| Crystal | System | Method | Remark | lg(r/s⁻¹) per free surface site, gas → TS, 1 Torr, 400 °C | lg(r/s⁻¹) per free surface site, gas → TS, 1 Torr, 600 °C | lg(r/s⁻¹) per free surface site, gas → TS, 1 Torr, 800 °C | lg(r/s⁻¹) per free surface site, gas → TS, 1 Torr, 1000 °C |
|---|---|---|---|---|---|---|---|
| otherwise hydrogen-terminated Si(001) 2x1 surface | reaction Ge2H6(g) → Ge2H5* + H* (dissociative adsorption) at neighbouring atoms of two dimers in one row (bare Si and bare Si), 2.36 nm² surface cell | transition-state theory on RPBE//r2SCAN+rVV10 | r2SCAN+rVV10 missed its lab check on barriers; the saddle may be that of another motion | 0.8 | 1.0 | 1.1 | 1.3 |